Task: estimate the r²SCAN + SOC result for hole carriers in Ba₂SnSbP in P2₁/m (remark: The undoped crystal's own electrons and holes change the coefficient by 10 μV/K or more up to 10¹⁹ per cm³ at 300 K, up to 10²⁰ at 600 K and up to 10²⁰ at 900 K, and the second set's often at heavier doping and lower temperature too. Those values, of which some even have their sign reversed, hang on the gap, and on giving electrons and holes the same relaxation time. r2SCAN usually makes a gap too narrow. HSE06 gives these bands a gap of 0.23 eV).
Answer: 300 K Seebeck coefficient when doped to 1e+18 carriers per cubic centimeter -64 μV K⁻¹, 300 K Seebeck coefficient when doped to 1e+19 carriers per cubic centimeter 211 μV K⁻¹, 300 K Seebeck coefficient when doped to 1e+20 carriers per cubic centimeter 154 μV K⁻¹ and 300 K Seebeck coefficient when doped to 1e+21 carriers per cubic centimeter 14 μV K⁻¹

Q: What does r²SCAN + SOC give for hole carriers in ordered CuGaTe₀.₅Se₁.₅ in C2 (remark: The undoped crystal's own electrons and holes change the coefficient by 10 μV/K or more up to 10¹⁸ per cm³ at 600 K and up to 10¹⁹ at 900 K, and the second set's often at heavier doping and lower temperature too. Those values, of which some even have their sign reversed, hang on the gap, and on giving electrons and holes the same relaxation time. r2SCAN usually makes a gap too narrow. HSE06 gives these bands a gap of 1.22 eV)?
A: The 300 K Seebeck coefficient when doped to 1e+18 carriers per cubic centimeter is 458 μV K⁻¹, the 300 K Seebeck coefficient when doped to 1e+19 carriers per cubic centimeter is 274 μV K⁻¹, the 300 K Seebeck coefficient when doped to 1e+20 carriers per cubic centimeter is 133 μV K⁻¹ and the 300 K Seebeck coefficient when doped to 1e+21 carriers per cubic centimeter is 59 μV K⁻¹.

Q: What does r²SCAN + SOC give for hole carriers in GeNb₂O₆ in Cc?
A: The 300 K Seebeck coefficient when doped to 1e+18 carriers per cubic centimeter is 626 μV K⁻¹, the 300 K Seebeck coefficient when doped to 1e+19 carriers per cubic centimeter is 428 μV K⁻¹, the 300 K Seebeck coefficient when doped to 1e+20 carriers per cubic centimeter is 233 μV K⁻¹ and the 300 K Seebeck coefficient when doped to 1e+21 carriers per cubic centimeter is 69 μV K⁻¹.

Task: estimate the HSE06 + SOC result for hole carriers in Na₂HgO₂ in I4/mmm.
Answer: 300 K Seebeck coefficient when doped to 1e+18 carriers per cubic centimeter 720 μV K⁻¹, 300 K Seebeck coefficient when doped to 1e+19 carriers per cubic centimeter 523 μV K⁻¹, 300 K Seebeck coefficient when doped to 1e+20 carriers per cubic centimeter 333 μV K⁻¹ and 300 K Seebeck coefficient when doped to 1e+21 carriers per cubic centimeter 173 μV K⁻¹

Task: estimate the HSE06 + SOC result for negative charge carriers (e⁻) in Sr₃Lu₄O₉ in R3.
Answer: 300 K Seebeck coefficient when doped to 1e+18 carriers per cubic centimeter -381 μV K⁻¹, 300 K Seebeck coefficient when doped to 1e+19 carriers per cubic centimeter -192 μV K⁻¹ and 300 K Seebeck coefficient when doped to 1e+20 carriers per cubic centimeter -58 μV K⁻¹

Task: estimate the r²SCAN + SOC result for hole carriers in BaBe₂(BO₃)₂ in Fddd.
Answer: 300 K Seebeck coefficient when doped to 1e+18 carriers per cubic centimeter 660 μV K⁻¹, 300 K Seebeck coefficient when doped to 1e+19 carriers per cubic centimeter 463 μV K⁻¹, 300 K Seebeck coefficient when doped to 1e+20 carriers per cubic centimeter 271 μV K⁻¹ and 300 K Seebeck coefficient when doped to 1e+21 carriers per cubic centimeter 118 μV K⁻¹

Q: What does r²SCAN + SOC give for hole carriers in aluminium thiophosphate (AlPS₄) in P222?
A: The 300 K Seebeck coefficient when doped to 1e+18 carriers per cubic centimeter is 572 μV K⁻¹, the 300 K Seebeck coefficient when doped to 1e+19 carriers per cubic centimeter is 375 μV K⁻¹, the 300 K Seebeck coefficient when doped to 1e+20 carriers per cubic centimeter is 189 μV K⁻¹ and the 300 K Seebeck coefficient when doped to 1e+21 carriers per cubic centimeter is 54 μV K⁻¹.

Q: What does r²SCAN + SOC give for negative charge carriers (e⁻) in C3S (Ca₃SiO₅) in P6₃mc?
A: The 300 K Seebeck coefficient when doped to 1e+18 carriers per cubic centimeter is -403 μV K⁻¹, the 300 K Seebeck coefficient when doped to 1e+19 carriers per cubic centimeter is -212 μV K⁻¹ and the 300 K Seebeck coefficient when doped to 1e+20 carriers per cubic centimeter is -69 μV K⁻¹.

Task: estimate the HSE06 + SOC result for electrons in SbAsTeSe2 in R3m.
Answer: 300 K Seebeck coefficient when doped to 1e+18 carriers per cubic centimeter -229 μV K⁻¹, 300 K Seebeck coefficient when doped to 1e+19 carriers per cubic centimeter -94 μV K⁻¹ and 300 K Seebeck coefficient when doped to 1e+20 carriers per cubic centimeter -58 μV K⁻¹

Q: What does r²SCAN + SOC give for negative charge carriers (e⁻) in B3 magnesium monosulfide?
A: The 300 K Seebeck coefficient when doped to 1e+18 carriers per cubic centimeter is -333 μV K⁻¹, the 300 K Seebeck coefficient when doped to 1e+19 carriers per cubic centimeter is -154 μV K⁻¹, the 300 K Seebeck coefficient when doped to 1e+20 carriers per cubic centimeter is -88 μV K⁻¹ and the 300 K Seebeck coefficient when doped to 1e+21 carriers per cubic centimeter is -31 μV K⁻¹.

Task: estimate the HSE06 + SOC result for negative charge carriers (e⁻) in Na₂PtH₄ in I4/mmm.
Answer: 300 K Seebeck coefficient when doped to 1e+18 carriers per cubic centimeter -417 μV K⁻¹, 300 K Seebeck coefficient when doped to 1e+19 carriers per cubic centimeter -225 μV K⁻¹ and 300 K Seebeck coefficient when doped to 1e+20 carriers per cubic centimeter -74 μV K⁻¹

Task: estimate the HSE06 + SOC result for hole carriers in Ba₂Y₃Si₂O₈F₅ in Pba2 (remark: The holes are so heavy that they may hop rather than move in bands, which the calculation assumes).
Answer: 300 K Seebeck coefficient when doped to 1e+18 carriers per cubic centimeter 733 μV K⁻¹, 300 K Seebeck coefficient when doped to 1e+19 carriers per cubic centimeter 535 μV K⁻¹, 300 K Seebeck coefficient when doped to 1e+20 carriers per cubic centimeter 335 μV K⁻¹ and 300 K Seebeck coefficient when doped to 1e+21 carriers per cubic centimeter 130 μV K⁻¹

Q: What does r²SCAN + SOC give for holes in AgZn2GaSe4 in I-42m?
A: The 300 K Seebeck coefficient when doped to 1e+18 carriers per cubic centimeter is 509 μV K⁻¹, the 300 K Seebeck coefficient when doped to 1e+19 carriers per cubic centimeter is 318 μV K⁻¹, the 300 K Seebeck coefficient when doped to 1e+20 carriers per cubic centimeter is 155 μV K⁻¹ and the 300 K Seebeck coefficient when doped to 1e+21 carriers per cubic centimeter is 62 μV K⁻¹.

Q: What does r²SCAN + SOC give for negative charge carriers (e⁻) in AgIn₅Se₈ in P4̄2m (remark: The undoped crystal's own electrons and holes change the coefficient by 10 μV/K or more up to 10¹⁸ per cm³ at 900 K, and the second set's often at heavier doping and lower temperature too. Those values hang on the gap, and on giving electrons and holes the same relaxation time. r2SCAN usually makes a gap too narrow. HSE06 gives these bands a gap of 1.19 eV)?
A: The 300 K Seebeck coefficient when doped to 1e+18 carriers per cubic centimeter is -238 μV K⁻¹, the 300 K Seebeck coefficient when doped to 1e+19 carriers per cubic centimeter is -86 μV K⁻¹ and the 300 K Seebeck coefficient when doped to 1e+20 carriers per cubic centimeter is -25 μV K⁻¹.

Q: What does r²SCAN + SOC give for hole carriers in La₂MgPtO₆ in R3̄?
A: The 300 K Seebeck coefficient when doped to 1e+18 carriers per cubic centimeter is 722 μV K⁻¹, the 300 K Seebeck coefficient when doped to 1e+19 carriers per cubic centimeter is 523 μV K⁻¹, the 300 K Seebeck coefficient when doped to 1e+20 carriers per cubic centimeter is 326 μV K⁻¹ and the 300 K Seebeck coefficient when doped to 1e+21 carriers per cubic centimeter is 142 μV K⁻¹.

Task: estimate the r²SCAN + SOC result for hole carriers in vacancy-ordered double perovskite rubidium hexabromotellurate(IV) in Fm3̄m.
Answer: 300 K Seebeck coefficient when doped to 1e+18 carriers per cubic centimeter 696 μV K⁻¹, 300 K Seebeck coefficient when doped to 1e+19 carriers per cubic centimeter 498 μV K⁻¹, 300 K Seebeck coefficient when doped to 1e+20 carriers per cubic centimeter 298 μV K⁻¹ and 300 K Seebeck coefficient when doped to 1e+21 carriers per cubic centimeter 95 μV K⁻¹